Calculated properties

We ran HISS+SOC on L12 TiIr3 [Pm-3m] and found that its calculated band-gap energy is 0.00 eV.
When Na2PdSe2 [Cmc21] is calculated with DFT (PBEsol), the enthalpy of formation is -0.80 eV/atom.
We ran DFT (PBEsol) on TiNb2Mn3 [P4/mmm] (+1% uniaxial strain along [100], other dimensions held) (remark: without LO-TO splitting) and found that its highest-frequency Γ mode without LO–TO splitting is 326 1/cm.
We ran DFT-LDA on Ge4RuP4 [P1] and found that its calculated direct band gap is 1.101 eV.